DFT results

* baddeleyite (ZrO2), Os atom occupying a Zr lattice site, charge +1, spin 3/2, about C1 symmetry, nucleus: Zr with 7 O at 2.04 to 2.25 Å, 3.22 Å from the atom with the most spin: PBEsol on HSE06 geometries (remark: hardly checked against measurements for such a metal; the isotropic part lacks core polarization) axial hyperfine parameter b of ⁹¹Zr (defined by A∥ = a + 2b) -0.97 MHz
* HfZrO4 (Pc), Si on Hf's site next to Ta on Hf's site, polar orthorhombic phase, Hf and Zr in alternate (001) planes, charge 0, spin 1/2, about C1 symmetry, nucleus: Zr with 7 O at 2.06 to 2.26 Å, 3.35 Å from the atom with the most spin: hybrid DFT (HSE06) (remark: hardly checked against measurements for such a metal; this charge is never the stable one; the isotropic part lacks core polarization) axial hyperfine parameter b of ⁹¹Zr (defined by A∥ = a + 2b) -0.77 MHz